Calculated properties

| Formula | Theory | Theoretical Eg (direct) [eV] |
|---|---|---|
| potassium Kurrol's salt (KPO3) | HSE06 | 7.02 |